Computed values

According to r2SCAN, an oxygen–fluorine defect pair ($\mathrm{O_{i}}$–$\mathrm{F_{i}}$) in zinc-blende Si$_{0.5}$Ge$_{0.5}$ (an ordered alloy, charge +1, Cs symmetry, local vibrational mode: the 2nd highest of 5, mainly a stretch of Si-F) has a proportion of the vibrational mode's kinetic energy localised on the fluorine of the defect of 0.63, a squared amplitude of the normalized mass-weighted eigenvector on a Si atom 1.61 Å from the defect O of 0.35 and an angle between ⟨110⟩ and the displacement of the defect F atom of 4 degrees.
At the r2SCAN level, an oxygen–hydrogen defect pair ($\mathrm{O_{i}}$–$\mathrm{H_{i}}$) in cubic Y$_{2}$O$_{3}$ (charge +1, C1 symmetry, local vibrational mode: the 2nd highest of 4, a bend or wag of H across its bond to O) (remark: the structure may be metastable in r2SCAN) shows a proportion of the vibrational mode's kinetic energy localised on the hydrogen of the defect of 0.94, a mode kinetic energy fraction on O at 0.99 Å from the defect's H of 0.02 and an angle between ⟨100⟩ and the displacement of the defect H atom of 24 degrees.
According to r2SCAN, a phosphorus–magnesium defect pair ($\mathrm{P_{In}}$–$\mathrm{Mg_{In}}$) in InP (charge +1, Cs symmetry, local vibrational mode: the 10th highest of 12 found about its light atoms, in a phonon gap) (remark: further local modes may be missing) has a proportion of the vibrational mode's kinetic energy localised on the phosphorus of the defect of 0.03, a lesser of the fractional contributions to the mode kinetic energy from the 2 P neighbours 2.50 Å away from the Mg of the defect of 0.03, a fraction of the mode's kinetic energy on a nearby In atom (3rd largest contribution among 3 such atoms) of 0.02 and an angle between ⟨100⟩ and the displacement of the defect Mg atom of 3 degrees.
At the r2SCAN level, a hydrogen–fluorine defect pair ($\mathrm{H_{i}}$–$\mathrm{F_{O}}$) in HfO$_{2}$ [Pca2$_{1}$] (charge -2, at a 3-fold site of O, C1 symmetry, local vibrational mode: the highest of 3) shows a proportion of the vibrational mode's kinetic energy localised on the hydrogen of the defect of 0.99.
According to r2SCAN, interstitial F next to interstitial O in diamond-cubic Ge [Fd-3m] (at the measured lattice, charge -1, Cs symmetry, local vibrational mode: the highest of 2, an asymmetric Ge-O-Ge stretch) (remark: the cell may be too small) has a proportion of the vibrational mode's kinetic energy localised on the oxygen of the defect of 0.91, a fraction of the mode's kinetic energy on a Ge atom 1.78 Å from the defect's O atom (larger fraction of 2 such atoms) of 0.05, a lesser of the fractional contributions to the mode kinetic energy from the 2 Ge neighbours 1.78 Å away from the O of the defect of 0.04 and an angle between ⟨111⟩ and the displacement of the defect O atom of 3 degrees.
At the r2SCAN level, B on Ga's site next to Mn on Ga's site in wurtzite GaN [P63mc] (charge +1, C1 symmetry, local vibrational mode: the 10th highest of 10, in a phonon gap) shows a kinetic energy distribution (KED) fraction for the more strongly contributing of 2 N atoms located 1.67 Å from the defect B of 0.44, a proportion of the vibrational mode's kinetic energy localised on the boron of the defect of 0.17, a kinetic energy distribution (KED) fraction for the more strongly contributing of 2 N atoms located 1.65 Å from the defect B of 0.07, a mode kinetic energy fraction on N at 1.67 Å from the defect B atom (lower value of 2 such neighbors) of 0.05, a mode kinetic energy fraction on N at 1.65 Å from the defect B atom (lower value of 2 such neighbors) of 0.04 and a kinetic energy distribution (KED) fraction for one nitrogen atom in the vicinity of the defect of 0.03.
At the r2SCAN level, C on Si's site next to Sc on Si's site in 4H-SiC [P63mc] (4H polytype, charge -1, C1 symmetry, local vibrational mode: the 3rd highest of 5, in a phonon gap) shows a fractional contribution to the mode's kinetic energy from one C neighbor 1.71 Å from the defect C (top contributor of 2 such neighbors) of 0.22, a mode KE fraction on a C neighbor at 1.71 Å from the defect C (lower value of 2 such neighbors) of 0.20, a proportion of the vibrational mode's kinetic energy localised on the carbon of the defect of 0.14, an E$_{kin}$(atom)/E$_{kin}$(mode) for one C at 1.60 Å from the defect C of 0.11 and an E$_{kin}$(atom)/E$_{kin}$(mode) for one C at 1.65 Å from the defect C of 0.03.
According to r2SCAN, an indium–aluminum defect pair ($\mathrm{In_{Zn}}$–$\mathrm{Al_{Zn}}$) in ZnSe (charge 0, Cs symmetry, local vibrational mode: the highest of 3, mainly a stretch of Se-Al) has a proportion of the vibrational mode's kinetic energy localised on the aluminum of the defect of 0.79, a largest single-atom fractional contribution to the mode kinetic energy among the 3 Se neighbors 2.46 Å away from the Al of the defect of 0.11, a mode kinetic energy fraction on In at 2.73 Å from the defect's Al of 0.02, a fraction of the mode's kinetic energy on a Se atom 2.46 Å from the defect's Al atom (2nd largest fraction among 3 such atoms) of 0.02, a fraction of the mode's kinetic energy on a Se atom 2.46 Å from the defect's Al atom (3rd largest fraction among 3 such atoms) of 0.02 and an angle between ⟨111⟩ and the displacement of the defect Al atom of 12 degrees.
According to r2SCAN, a gallium–carbon defect pair ($\mathrm{Ga_{As}}$–$\mathrm{C_{As}}$) in GaAs (charge -1, Cs symmetry, local vibrational mode: the highest of 3) (remark: the structure may be metastable in r2SCAN; may depend on the cell's size and k-points) has a proportion of the vibrational mode's kinetic energy localised on the carbon of the defect of 0.93, a squared amplitude of the normalized mass-weighted eigenvector on a Ga atom 2.02 Å from the defect C of 0.04 and an angle between ⟨110⟩ and the displacement of the defect C atom of 7 degrees.
According to r2SCAN, a calcium–boron defect pair ($\mathrm{Ca_{Al}}$–$\mathrm{B_{Al}}$) in AlN (charge 0, Cs symmetry, local vibrational mode: the highest of 2, mainly a stretch of N-B) has a proportion of the vibrational mode's kinetic energy localised on the boron of the defect of 0.59, a mode kinetic energy fraction on N at 1.44 Å from the defect's B of 0.37 and a polar angle θ of the displacement relative to c (defect B) of 8 degrees.
At the r2SCAN level, silicon replacing germanium ($\mathrm{Si_{Ge}}$) in alpha-quartz GeO$_{2}$ (charge 0, C2 symmetry, local vibrational mode: the 2nd highest of 10) (remark: may lie within the host's longitudinal optical band) shows a kinetic energy distribution (KED) fraction for the more strongly contributing of 2 O atoms located 1.63 Å from the defect Si of 0.32, a mode kinetic energy fraction on O at 1.62 Å from the defect's Si of 0.23, a proportion of the vibrational mode's kinetic energy localised on the silicon of the defect of 0.21, a mode kinetic energy fraction on O at 1.63 Å from the defect Si atom (lower value of 2 such neighbors) of 0.03 and a polar angle θ of the displacement relative to c (defect Si) of 69 degrees.
At the r2SCAN level, a tin–carbon defect pair ($\mathrm{Sn_{In}}$–$\mathrm{C_{O}}$) in bixbyite In$_{2}$O$_{3}$ (charge 0, C1 symmetry, local vibrational mode: the only one) shows a proportion of the vibrational mode's kinetic energy localised on the carbon of the defect of 0.90 and an angle between ⟨110⟩ and the displacement of the defect C atom of 17 degrees.